First-principles data

crystal; method; remark; 200 °C forward rate constant, log10(k/s⁻¹); 300 °C forward rate constant, log10(k/s⁻¹); 400 °C forward rate constant, log10(k/s⁻¹); log10 of the site-normalized backward rate constant in s⁻¹ at unit coverages, 300 °C; reactive sticking coefficient at 300 °C (log10)
reaction CH3I(a) → CH3(a) + I(a) on PtSi(011), Si termination, b < a < c axis convention; harmonic transition-state theory on rev-vdW-DF2; this method missed its lab check on barriers; 7.9; 8.6; 9.1; -10.6; -1.9